## GaBPSb [P3m1], neutral Gaᵢ defect, 36-atom supercell
r²SCAN results
maximum host-atom displacement: 0.188 Å